Simulation summary

## non-crystalline TiO₂, reaction Ti-O + H2O → Ti-OH + H-O of one molecule with one Ti-O bond, for one 1.92 Å Ti–O bond chosen for its low-energy transition state, attacked Ti coordinated by 5 O, leaving O by 3 Ti, Ti–O–Ti angles 105° and 114° to that bond
transition-state theory on r2SCAN+rVV10 results
remark: not checked against measurements; a learned potential made the glass; other bonds change too; the attacked bond doesn't fully break; no tunnelling or back reaction
log₁₀(k0/s⁻¹) at 25 °C, with the zero-point term absorbed into the prefactor k0: 14.5
log₁₀(k0/s⁻¹) at 400 °C, with the zero-point term absorbed into the prefactor k0: 13.5
log₁₀(k0/s⁻¹) at 900 °C, with the zero-point term absorbed into the prefactor k0: 13.3

## non-crystalline SiO₂, reaction Si-O + H2O → Si-OH + H-O of one molecule with one Si-O bond, representative scissile bond of 1.62 Å, attacked Si center 4-fold coordinated by O, departing O 2-fold by Si with a bond angle of 128°
transition-state theory on r2SCAN+rVV10 results
remark: not checked against measurements; a learned potential made the glass; no tunnelling or back reaction
log₁₀(k0/s⁻¹) at 900 °C, with the zero-point term absorbed into the prefactor k0: 12.3

## hydrogenated amorphous silicon, with 10% H (modelled as H12Si108), reaction Si-Si + H2O → Si-OH + H-Si of one molecule with one Si-Si bond, at one 2.35 Å bond picked as typical, with the attacked Si bonded to 4 Si, and the leaving Si to 4 Si at angles of 98°, 100° and 102° to the bond
transition-state theory on r2SCAN+rVV10 results
remark: not checked against measurements; a learned potential made the glass; other bonds change too; the highest of 3 saddles; no tunnelling or back reaction
log₁₀(k0/s⁻¹) at 25 °C, with the zero-point term absorbed into the prefactor k0: 15.3
log10(k/s⁻¹) at 400 °C, with the molecule already next to the bond: 7.0
log₁₀(k0/s⁻¹) at 400 °C, with the zero-point term absorbed into the prefactor k0: 13.8
log10(k/s⁻¹) at 900 °C, with the molecule already next to the bond: 9.5
log₁₀(k0/s⁻¹) at 900 °C, with the zero-point term absorbed into the prefactor k0: 13.4

## porous organosilicate glass (SiCOH) with two methyl groups to three Si (modelled as Si27C18O45H54), reaction Si-O + NH3 → Si-NH2 + H-O of one molecule with one Si-O bond, at one 1.62 Å bond picked as typical, with the attacked Si bonded to 3 O and 1 C, and the leaving O to 2 Si at an angle of 141° to the bond
transition-state theory on r2SCAN+rVV10 results
remark: not checked against measurements; the glass is a bond-switching model; no tunnelling or back reaction
log₁₀(k0/s⁻¹) at 25 °C, with the zero-point term absorbed into the prefactor k0: 12.1
log10(k/s⁻¹) at 400 °C, with the molecule already next to the bond: -2.8
log10 per-bond rate (s⁻¹, equilibrated with 1 bar of gas, 400 °C): -6.7
log₁₀(k0/s⁻¹) at 400 °C, with the zero-point term absorbed into the prefactor k0: 11.2
log10(k/s⁻¹) at 900 °C, with the molecule already next to the bond: 2.8
log10 per-bond rate (s⁻¹, equilibrated with 1 bar of gas, 900 °C): -1.4